Simulation summary

1. Br-doped 2H-WSe₂ (P63/mmc) with 1% of Se sites substituted (3.2×10²⁰ cm⁻³), bulk layered host, neutral dopants in periodic supercell geometry, lattice parameters held at undoped r2SCAN+rVV10 values, site sym. 3m: r2SCAN+rVV10 (remark: not checked against measurements) mean NN distance dNN of Br 2.614 Å, displacement of the Br atom from its ideal lattice site 0.09 Å, mean NN distance dNN of the replaced atom (undoped host) 2.533 Å
2. atomic H adsorbed on Ru(10-15) precovered with 2.2 tmm per nm², 1.35 nm² cell, tmm: trimethylenemethane: rev-vdW-DF2 (remark: the layer rearranges into a lower form than its reference; the layer has a lower arrangement that the search missed; the search may have missed a lower arrangement of the layer) q_Bader(ads) -0.28 e, adsorption-induced work function change 0.07 eV, wavenumber of the stiffest harmonic adsorbate mode 1236 cm^-1
3. ligand-exchange pathway from WOF₄ + SiCl₄ to WOClF₃ + SiCl₃F in the gas phase: transition-state theory with Eckart tunneling on PBE0-D3(BJ)//ωB97X-D3(BJ) (remark: not checked against measurements; part of the path wasn't followed, so the barrier may be higher) log10 of the high-pressure-limit rate constant (cm³ molecule⁻¹ s⁻¹) at 100 °C -25.6, log10 of the high-pressure-limit rate constant (cm³ molecule⁻¹ s⁻¹) at 200 °C -23.3, log10 of the high-pressure-limit rate constant (cm³ molecule⁻¹ s⁻¹) at 300 °C -21.8, log10 of the high-pressure-limit rate constant (cm³ molecule⁻¹ s⁻¹) at 400 °C -20.7
4. Li_i in amorphous Ta₄N, initially placed in the largest voids and relaxed, averaged over sites: r2SCAN (remark: a learned potential made the glass) Bader charge of Li at the transition state of the easiest hop 0.80 e, volume of the Bader basin of Li at the easiest hop's saddle 2.8 Å3, local moment on the Li atom at the top of the lowest migration barrier 0 μ_B, Li nearest-neighbor distance in the transition state of the easiest hop 1.97 Å
5. Si-substituted Pca2₁ Hf₀.₇₅Zr₀.₂₅O₂, 6.25% of cation sites, no applied stress, random alloy modelled by one Hf₂₃Zr₇Si₂O₆₄ SQS, single-domain, axis convention: 1 the longest axis, 3 parallel to P on the fluorite-referenced branch: LDA (remark: not checked against measurements) piezoelectric constant e33 -1.91 C/m², piezoelectric constant e31 -1.96 C/m², piezoelectric constant e32 -1.63 C/m², piezoelectric constant e15 -0.44 C/m², piezoelectric constant e24 1.07 C/m²
6. ZrO₂ (Pca2₁), polar orthorhombic phase (b < c < a), resolved shear on (001) in [010], other stresses zero: r2SCAN relative volume change at 9.6% shear strain 0.4 %
7. amorphous multicomponent oxide with In, Ga and Zn cations in a mole ratio of 1:2:1, Zn atom (neighbours O at 1.97, 1.99 and 2.08 Å; H at 1.60 Å; nearest metal Zn at 2.88 Å; 1.6 Å from the defect) at an O vacancy holding one H (charge -1; as H on metal; the missing O was bonded to 1 In and 2 Zn; nearest metals Zn at 1.7 Å, Zn at 1.9 Å, In at 2.3 Å, Ga at 3.3 Å and Ga at 3.7 Å): r2SCAN (remark: such values missed their lab check; a learned potential made the glass; metals trap two of the electrons, and in HSE06 such forms are almost never as stable as charge +1) ⁶⁷Zn quadrupole coupling C_Q (eQV_zz/h) -20.8 MHz, ηQ 0.86
8. β-ZrF₄(100) + 1 ZrF₄ unit, reaction Zr* + 4 F* + 2 CH3OH(g) → ZrF2(OCH3)2(g) + 2 HF(g) at the added Zr atom (originally bonded to 6 F), 1.54 nm² supercell: HSE06-D3(BJ)//r2SCAN+rVV10 (remark: r2SCAN+rVV10 missed its lab check on which materials etch) ΔE_rxn per atom removed (overall reaction) 2.36 eV
9. SiO₂ on Si₀.₅Ge₀.₅(001) pseudomorphic to Si, Si dangling bond (backed by two Si and one Ge, a model of the Pb1 centre) near the interface, 1.0 Å into the Si0.5Ge0.5 from interface 1, total charge 0, reaction: Si• + H2O → Si-OH + H: r2SCAN + transition-state theory with a kT/h prefactor (remark: one path at one site in one model; the released atom ends up bonded, not free; an end point may not be fully relaxed; the products have a lower arrangement; the end differs between HSE06 and r2SCAN; not checked against measurements) log10 of the reverse-reaction rate per second with zero-point vibrational energy correction, 125 °C 2.5, log10 of the reverse-reaction rate per second with zero-point vibrational energy correction, 400 °C 7.0
10. Ni(CH₂CHCH₂)* → Ni(CH₂CHCH)* + H* on the Ni/Si-terminated NiSi(010) surface (lattice parameters b < a < c): RPBE//rev-vdW-DF2 forward activation barrier from the adsorbed reactant 0.92 eV
11. amorphous In-Ga mixed oxide with a molar In-to-Ga ratio of 2:1, In atom (bonded to 5 O and 1 H; to 6 O without the defect; 2.27 Å from the defect) at an O vacancy holding one H (charge -1; as H on metal; the missing O was bonded to 2 In and 1 Ga; nearest metals Ga at 1.9 Å, In at 2.2 Å, In at 2.3 Å, In at 3.0 Å and In at 3.6 Å): LAK on r2SCAN geometries (remark: such values missed their lab check, which had only other elements; a learned potential made the glass; it may ionize in a larger cell; metals trap two of the electrons, and in HSE06 such forms are almost never as stable as charge +1; includes a lasting rearrangement of the glass) C_Q(¹¹⁵In) 234 MHz
12. an extra Hf atom in amorphous Ti37Al27C36, relaxed from the largest voids, mean over sites: r2SCAN (remark: not checked against measurements; a learned potential made the glass) dissolution energy relative to bulk Hf -0.32 eV
13. clean GaSb(110), neutral Be atom on Ga's site, 1.58 nm² cell: r2SCAN+rVV10 (remark: this method missed its lab check) total-energy difference E_surface layer − E_6th layer 0.28 eV, total-energy difference E_2nd layer − E_6th layer 0.13 eV, total-energy difference E_3rd layer − E_6th layer 0.01 eV, segregation energy from layer 6 to layer 4, negative if favorable -0.01 eV
14. diffusion of Re along the Σ3 (111) symmetric tilt grain boundary with a [11̄0] tilt axis in bcc Mo: PBEsol (remark: the same calculation in r2SCAN missed its lab check) segregation energy relative to the most stable site in bulk Mo (negative = favourable) -0.45 eV
15. α-quartz GeO2 (P3121), vacancy of Ge next to a vacancy of O, charge -2: r2SCAN mean Bader charge on 2 O atoms at 4.8 Å from the defect centre -1.21 e, Q_O (Bader, single atom at r = 5.3 Å from the defect centre) -1.27 e, Q_Ge (Bader, single atom at r = 5.3 Å from the defect centre) 2.56 e, Q_Ge (Bader, single atom at r = 5.8 Å from the defect centre) 2.49 e, Q_O (Bader, single atom at r = 6.3 Å from the defect centre) -1.26 e, Q_O (Bader, single atom at r = 6.4 Å from the defect centre) -1.23 e
16. gaseous BCl, name: boron monochloride: binary-encounter-Bethe (BEB) theory on G0W0 levels//ωB97X-D3(BJ) (remark: not checked against measurements) electron ionization (EI) cross-section peak energy 67 eV
17. abstraction Si(CH₃)₄(g) + Br(g) → Si(CH₂)(CH₃)₃(g) + HBr(g): ωB97M-V//ωB97X-D3(BJ) ΔrH(298 K) 66.7 kJ mol⁻¹, Gibbs free energy of the products relative to the reactants at 100 °C and 1 bar 45.8 kJ mol⁻¹, Gibbs free energy of the products relative to the reactants at 200 °C and 1 bar 40.4 kJ mol⁻¹, Gibbs free energy of the products relative to the reactants at 300 °C and 1 bar 34.9 kJ mol⁻¹, Gibbs free energy of the products relative to the reactants at 400 °C and 1 bar 29.5 kJ mol⁻¹
18. reaction Ni(CH2CHCH2)(Cp)* + H* → Ni(CH2CHCH2)* + CpH* on Al-terminated NiAl(100): optB88-vdW//rev-vdW-DF2 (remark: this method puts whole depositions too far uphill) ΔE_rxn (species adsorbed separately) -1.12 eV
19. the transition state of the gas-phase protolysis Ru(CH3)Cp(CO)2 + HCOOH → Ru(HCOO)Cp(CO)2 + CH4, singlet path, step 1 of 2: ωB97X-D3(BJ) imaginary-mode wavenumber (magnitude) 781 cm^-1, length of the additional Ru-H bond between the two reactants 1.98 Å, Ru-H Mayer bond order (extra bond between the reactants) 0.17, Hirshfeld partial charge summed over the first reactant's atoms 0.48 e
20. (Mg, W) co-doped BaZrO₃ perovskite (1 Mg and 1 W on Zr sites per 8 f.u.), lowest-energy config. found, stress = 0, SG C2/m, pseudocubic a ≤ b ≤ c: PBEsol on r2SCAN+rVV10 geometries (remark: not checked against measurements; its symmetry isn't settled) mean Z*aa(Ba) 2.75 e, bb component of the Born effective charge tensor averaged over Ba sites 2.75 e, mean Ba Born charge Z* parallel to the c axis 2.80 e, mean Z*aa(Zr) 6.04 e, bb component of the Born effective charge tensor averaged over Zr sites 6.04 e, mean Zr Born charge Z* parallel to the c axis 6.12 e
21. reaction CH₃N* → CH₃* + N* on Al-terminated D023-ZrAl₃(110): rev-vdW-DF2 carbon-nitrogen distance in the activated complex (bond being broken) 2.13 Å, magnitude of the imaginary vibrational wavenumber at the saddle point, slab kept rigid 516 cm^-1, net QTAIM charge on the adsorbate in the transition state -2.01 e, zero-point energy correction to the forward activation energy -0.13 eV
22. a shorted capacitor of wurtzite AlN (0001) between RhAl(110) electrodes, 8 cation planes thick, CsCl-type RhAl strained to fit the film, abrupt single-domain model, polarized from bottom to top, with one N moved from the film's outermost layer into the electrode at the top interface, one per 83 Å², neutral cell, planes counted from the interface that the polarization points away from: r2SCAN+rVV10 (remark: not checked against measurements; the electrode is strained by up to 6.4%) DOS at the Fermi level in cation layer 1 0.0051 per eV per cation, DOS at the Fermi level in cation layer 2 0.00090 per eV per cation, DOS at the Fermi level in cation layer 3 8.6e-05 per eV per cation, DOS at the Fermi level in cation layer 4 1.5e-05 per eV per cation, DOS at the Fermi level in cation layer 5 4.5e-05 per eV per cation, DOS at the Fermi level in cation layer 6 0.00048 per eV per cation
23. pristine (001) facet of monoclinic-phase HfO₂, ordered monolayer of the alcohol C10H5F17O (R-OH → RO* + H*, R = 1H,1H,2H,2H-perfluorodecyl, H* on a surface anion), areal density 1.9 nm⁻², 1-molecule supercell: rev-vdW-DF2 (remark: this kind of calculation missed its lab check; such changes were mostly too negative; the surface may rebuild to a lower form; the reference surface relaxed to a lower form) coating-induced work function change Δφ from the vacuum level shift under flat-band conditions -0.60 eV
24. amorphous Al2O3 with 7.2 F per nm², etch step *AlF + *O + HF(g) + HF(g) → *AlF-F + *O-H + HF(g) (HF splitting its H-F bond over AlF and O, with a second HF as the proton's relay), at a site with one Al that starts bonded to F at 1.78, O at 1.80, O at 1.88, O at 1.88 and O at 1.88 Å, 1.11 nm² cell: r2SCAN+rVV10 (remark: one patch of a glass that a learned potential made; one site of one small amorphous model; the surface is metastable, as it has a lower form; charges from the smooth valence density) Bader charge on the reacting O in the TS -1.60 e, Bader charge on the reacting Al in the TS 2.54 e